HSE06 run on Heusler TiCu2Al, +1% biaxial strain in the (110) plane finished: computed band gap = 0.00 eV
HSE06 run on Ba2CuO2F2 in I4/mmm finished: computed band gap = 0.00 eV
PBEsol run on InAlBSb3 in Cm finished: computed band gap = 0.00 eV
rev-vdW-DF2 run on Ta2WNbC4 in Cmmm finished: computed band gap = 0.00 eV
TASK run on MgTiGa2 in P4/mmm, on the lattice of MgZrGa2 finished: computed band gap = 0.00 eV
HISS run on ZnSnBi2 in I-42d, +1.5% uniaxial strain along [001] finished: computed band gap = 0.00 eV
r²SCAN run on AuCoS2 in R-3m finished: computed band gap = 0.57 eV
WC run on Sc2FeRu in P4/mmm finished: computed band gap = 0.00 eV
LDA run on rutile PbO2, +0.75% uniaxial strain along [100] (remark: doubtful: the cells may differ in a second way, such as a distortion that only some of them made, so their differences needn't come from the stated change) finished: computed band gap = 0.23 eV; vs experiment: unstrained PbO2 (β, P42/mnm): optical gap = 1.7 eV
PBEsol run on Ca4Cl5F3 in Pm finished: computed band gap = 4.76 eV
GAM run on Hg4CdSeTe4 in R3m finished: computed band gap = 0.00 eV
PBEsol run on BaLaRu2Ge2 in P4mm finished: computed band gap = 0.00 eV